At the HSE12s level, SrMgCu2Hg2 (space group #164) shows a density of states within about 0.2 eV of the Fermi level of 0.357 states/eV per atom.
According to DFT (PBEsol), HfTiIr2Au2Ga2 (space group #115) has a density of states within about 0.2 eV of the Fermi level of 0.477 states/eV per atom, a shear modulus (Hill average) of 35.63 GPa, a Young's modulus (Hill average) of 100.4 GPa, an elastic constant C11 of 209.4 GPa, an elastic constant C12 of 167.4 GPa and an elastic constant C13 of 166.9 GPa.
According to r2SCAN+SOC, TaPt2 (space group Immm) has a density of states within about 0.2 eV of the Fermi level of 0.512 states/eV per atom and a mean Fermi velocity of 5.976 10⁵ m/s.
At the r2SCAN+SOC level, W4Rh (space group #166) shows a density of states within about 0.2 eV of the Fermi level of 1.127 states/eV per atom.
At the HSE06 hybrid DFT level, VRu2Zn (space group #123) (-0.5% uniaxial strain parallel to [110]) shows a density of states within about 0.2 eV of the Fermi level of 0.469 states/eV per atom, a mean Fermi velocity of 4.722 10⁵ m/s, an energy relative to the unstrained cell of 0.310 meV/atom and a uniaxial stress, positive in tension of -1.591 GPa.
At the HSE06 hybrid DFT level, Ru7Pd (space group #229) (cell parameters taken from Fe7Pd) shows a density of states within about 0.2 eV of the Fermi level of 1.155 states/eV per atom.
According to r2SCAN meta-GGA, TiRuRh2 (space group #123) (cell parameters taken from TiRuNi2) has a density of states within about 0.2 eV of the Fermi level of 0.938 states/eV per atom, a mean Fermi velocity of 4.401 10⁵ m/s, a Drude plasma energy (mean over directions) of 7.272 eV, a Drude plasma energy (in the basal plane) of 7.079 eV, a Drude plasma energy (along c) of 7.644 eV and a resistivity times mean free path, ρλ (mean over directions) of 5.285 10⁻¹⁶ Ω m².
At the v2-sregTM level, Zn2NI (space group P63/mmc) (at 0.5 GPa) shows a density of states within about 0.2 eV of the Fermi level of 0.118 states/eV per atom.
At the LAK level, PdIn (space group #221) ([111] axis strained by +2.25%, remaining dimensions unchanged) shows a density of states within about 0.2 eV of the Fermi level of 0.341 states/eV per atom, a mean Fermi velocity of 10.52 10⁵ m/s, an energy relative to the unstrained cell of 3.714 meV/atom and a uniaxial stress, positive in tension of 3.319 GPa.
According to r2SCAN meta-GGA, La2InAl (space group P4/mmm) has a density of states within about 0.2 eV of the Fermi level of 0.428 states/eV per atom, a mean Fermi velocity of 4.085 10⁵ m/s, a Drude plasma energy (mean over directions) of 3.072 eV, a Drude plasma energy (in the basal plane) of 3.095 eV, a Drude plasma energy (along c) of 3.024 eV and a resistivity times mean free path, ρλ (mean over directions) of 33.37 10⁻¹⁶ Ω m².
At the rev-vdW-DF2 level, TaVWRu (space group P4mm) (-4.5% uniaxial strain along [110]) shows a density of states within about 0.2 eV of the Fermi level of 0.508 states/eV per atom, a mean Fermi velocity of 3.358 10⁵ m/s, an energy relative to the unstrained cell of 26.57 meV/atom and a uniaxial stress, positive in tension of -12.21 GPa.
According to SCAN, InAlSn2 (space group #123) has a density of states within about 0.2 eV of the Fermi level of 0.420 states/eV per atom.